compound	system	method	remark	mean bond distance of Zr to its bonded neighbours [angstrom]
Al/V co-doped tetragonal ZrO₂ (P42/nmc) with 6.25% Al and 6.25% V on the cation sites	stress-free, one quasi-random Zr28Al2V2O64 cell	r2SCAN+rVV10	the tetragonal cell is distorted, and is tetragonal only on average	2.143
Hf₀.₅Zr₀.₅O₂:Ga (Pca2₁, 12.5% cation-site substitution, 3.12% of O sites vacant for charge balance)	(001) film at 0% biaxial strain, one quasi-random Hf14Zr14Ga4O62 cell	r2SCAN+rVV10	-	2.129